Within LAK, HfZrTiN3 (space group P3m1) is found to have a density of states within about 0.2 eV of the Fermi level of 0.333 states/eV per atom.
Within PBEsol, HfZrNbN3 (space group P3m1) (+0.8% biaxial strain in the (0001) plane) is found to have a density of states within about 0.2 eV of the Fermi level of 0.357 states/eV per atom, an energy relative to the unstrained cell of 2.041 meV/atom and a mean in-plane stress, positive in tension of 3.701 GPa.
HfTiB4 (space group P6/mmm) (+3.6% uniaxial strain along [0001]) was studied in WC, where its density of states within about 0.2 eV of the Fermi level equals 0.116 states/eV per atom, its energy relative to the unstrained cell equals 14.52 meV/atom and its uniaxial stress, positive in tension equals 14.28 GPa.
cobalt monoboride (space group Pnma) (at 2.5 GPa) was studied in PBEsol (remark: doubtful), where its density of states within about 0.2 eV of the Fermi level equals 0.186 states/eV per atom.
Within PBE, AuInSn3 (space group Cc) (uniaxial strain ε = -0.5% along [001]) is found to have a density of states within about 0.2 eV of the Fermi level of 0.398 states/eV per atom, an energy relative to the unstrained cell of 0.108 meV/atom and a uniaxial stress, positive in tension of -0.255 GPa.
Ba2Ge2S3Se3 (space group C2/m) was studied in LDA, where its density of states within about 0.2 eV of the Fermi level equals 0.202 states/eV per atom.
Within PBEsol, an ultrathin sheet of SbGaSe2Te is found to have a density of states within about 0.2 eV of the Fermi level of 0.313 states/eV per atom.
Within PBEsol, ordered NiSi0.25Ge0.75 (space group Pm) (under biaxial strain of -2.25% in the (010) plane) is found to have a density of states within about 0.2 eV of the Fermi level of 0.263 states/eV per atom, an energy relative to the unstrained cell of 6.477 meV/atom and a mean in-plane stress, positive in tension of -3.530 GPa.
Within WC, B1 niobium carbide is found to have a density of states within about 0.2 eV of the Fermi level of 0.365 states/eV per atom and a mean Fermi velocity of 8.126 10⁵ m/s.
TiVGe4 (space group F222) (+0.8% uniaxial strain along [100]) was studied in PBE, where its density of states within about 0.2 eV of the Fermi level equals 0.465 states/eV per atom, its energy relative to the unstrained cell equals 0.490 meV/atom and its uniaxial stress, positive in tension equals 1.396 GPa.
Within r2SCAN, WAsI (space group P-6m2) is found to have a density of states within about 0.2 eV of the Fermi level of 0.920 states/eV per atom.
WTiCSi (space group R3m) was studied in r2SCAN, where its density of states within about 0.2 eV of the Fermi level equals 0.688 states/eV per atom and its mean Fermi velocity equals 3.935 10⁵ m/s.